| compound | symmetry | case | method | remark | result |
|---|---|---|---|---|---|
| pristine Ir(111) | - | Hf atom (bonded to 4 N, and to 2 Ir of the surface) of intact adsorbed Hf(NMe2)4, adsorption density 0.98 nm⁻² | r2SCAN ΔSCF on r2SCAN+rVV10 geometries | not checked against measurements; less sure for a transition metal in a compound | core-level Hf 4f7/2 binding-energy shift (relative to Hf bonded to 4 N in gaseous Hf(NMe2)4, after adding the adsorbate-free surface's work function) 0.46 eV; initial-state part of the Hf 4f7/2 shift (relative to Hf bonded to 4 N in gaseous Hf(NMe2)4, after adding the adsorbate-free surface's work function) 2.50 eV; final-state (screening) part of the Hf 4f7/2 shift (relative to Hf bonded to 4 N in gaseous Hf(NMe2)4, after adding the adsorbate-free surface's work function) -2.04 eV |
| wurtzite GaN with Y on 8.33% of the cation sites | - | (0001) film at 0% biaxial strain, one quasi-random Ga44Y4N48 cell | DFT-LDA | not checked against measurements | static k value perpendicular to the c-axis at fixed strain 10.31; static dielectric constant parallel to c at constant strain, ε∥^S 11.78 |
| polar orthorhombic (Pca21) Hf₀.₅Zr₀.₅O₂ with Gd on 12.5% of the cation sites and Ta on 12.5% of the cation sites | - | fully relaxed (zero stress), one Hf₁₂Zr₁₂Gd₄Ta₄O₆₄ SQS realization, single ferroelectric domain, Voigt axes 1 ∥ long lattice vector and 3 ∥ P counted from fluorite | DFT (PBEsol) | not checked against measurements | C11 336 GPa; C22 367 GPa; C33 346 GPa; C23 123 GPa; C13 105 GPa; C12 137 GPa |
| the intermediate in the aqueous cleavage of the Si-O bond of Si(OH)2F-OSi(OH)3 (a cluster model of SiO2) by F⁻ with NH4⁺ | - | 3 further explicit waters, etchant at 1 mol/L, its parts already together, associative path; at this point: adduct | B3LYP-D4/C-PCM | - | Si–O_LG distance (LG: leaving group) 1.650 angstrom |
| perovskite SrTiO3 | - | (111) film clamped to the lattice of LaNiO3, space group C2/m, pseudocubic axes a ≤ b ≤ c | r2SCAN+rVV10 | this method missed its lab check; r2SCAN+rVV10 missed a lab check of how strain shifts anatase's soft mode; omits the quantum motion that keeps real SrTiO3 non-polar | frequency of the a-polarised soft phonon 84 cm⁻¹; polar soft-mode frequency ωSM along b 84 cm⁻¹; ω_soft (E ∥ c) 84 cm⁻¹; fraction of the a-axis ionic permittivity due to the soft mode 0.58; Δε_soft/ε_ion along b 0.50; soft-mode share of the c-axis lattice permittivity 0.50 |
| H at the asymmetric 82° grain boundary (-1 3 -2)/(-1 0 1) in C54 TiSi2 | - | lowest arrangement found, 4.97 solute atoms per nm², with a the shortest axis and c the longest | r2SCAN meta-GGA | - | smallest distance between an hydrogen atom and any silicon atom 1.63 angstrom; mean net atomic charge of the H solutes from Bader analysis -0.59 e; average Voronoi volume of the H solute atoms 9.3 Å³ |
| perovskite SrHfO3 | - | (001) film at -2% biaxial strain, space group P21/m, pseudocubic axes a ≤ b, single domain at 0 K and fixed strain | DFT (PBEsol) | not checked against measurements | orientationally averaged static dielectric constant 28.2; out-of-plane static κ 35.3; εs along a 24.0; static dielectric constant along b 25.5; static k value in the c direction 35.3 |
| 4H-SiC | P63mc | P on Si's site next to a vacancy of C, 4H polytype, charge 0, spin 1/2, on the quasi-cubic site of C and the quasi-cubic site of Si, about Cs symmetry, nucleus: P with 3 C at 1.85 to 1.86 Å, part of the defect, 3.13 Å from the atom with the most spin | HSE06 hybrid DFT | - | integrated spin magnetization in the atom's Voronoi volume 0.029 electrons; s-projected spin magnetization within the atom's PAW sphere -0.001 electrons; p-orbital spin population in the atom's PAW sphere -0.002 electrons; d contribution to the site's PAW-sphere spin magnetisation 0.006 electrons |